crystal	symmetry	method	result
MgZnBiSbN4	Pc, monoclinic	HSE06	average distance between Mg and its 4 nearest neighbours 2.123 Å; average distance between Zn and its 4 nearest neighbours 2.101 Å
HgMg2ZnTe4	Pmm2, orthorhombic	PBEsol	average distance between Mg and its 4 nearest neighbours 2.777 Å
Mg4ZnSSe4	P1, triclinic	PBEsol	average distance between Mg and its 4 nearest neighbours 2.545 Å
Mg3CdHgSeTe4	P1, triclinic	r2SCAN	average distance between Mg and its 4 nearest neighbours 2.741 Å
MgHgZn6SeSTe6	Cm, monoclinic	HSE06	average distance between Mg and its 4 nearest neighbours 2.617 Å; average distance between Hg and its 4 nearest neighbours 2.709 Å
Mg3BeGe4P8	C2, monoclinic	HSE06	average distance between Mg and its 4 nearest neighbours 2.495 Å; average distance between Be and its 4 nearest neighbours 2.274 Å
CdMg2ZnTe4	Pmm2, orthorhombic	HSE06	average distance between Mg and its 4 nearest neighbours 2.788 Å
CdMg5Te6	Cm, monoclinic	r2SCAN	average distance between Mg and its 4 nearest neighbours 2.798 Å
Mg2Zn3SSe4	P1, triclinic	PBEsol	average distance between Mg and its 4 nearest neighbours 2.544 Å
Cd2Mg5ZnTe8	Amm2, orthorhombic	HSE06	average distance between Mg and its 4 nearest neighbours 2.792 Å
MgZnGaPN4	Pc, monoclinic	HSE06	average distance between Mg and its 4 nearest neighbours 2.055 Å; average distance between Zn and its 4 nearest neighbours 2.031 Å